Simulation summary

α-quartz silica, C atom occupying an O lattice site, charge -1, spin 1/2, about C1 symmetry, nucleus: O with 2 Si at 1.59 to 1.65 Å, 2.82 Å from the atom with the most spin by HSE06 => atomic p spin population ρ$_{p}$ (PAW sphere) 0.015 electrons